Calculated properties

HISS gives an O vacancy with added 2 H near the interface of amorphous ZrO2 on amorphous Al2O3 (0.1 Å into the amorphous Al2O3 from interface 1) (remark: one site in one model; shallow levels aren't counted; the passivant doesn't stay bonded at the defect; the defect moves or rebonds away from this site; a nearby site is lower; a lower state of another sort isn't counted; its depth differs with its charge) a stable charge state at the a-ZrO2 VBM of 4 e and a most stable charge state when E_F lies at the CBM of a-ZrO2 of 0.00 e.
HISS predicts that V_O near the a-ZrO2/a-SiO2 interface (site with 1 Si and 2 Zr neighbors in amorphous SiO2, 0.3 Å away from interface 2) (remark: one site in one model; shallow levels aren't counted; includes a wider rearrangement of the stack) has a stable charge state at the a-ZrO2 VBM of 2 e and a most stable charge state when E_F lies at the CBM of a-ZrO2 of 0.00 e.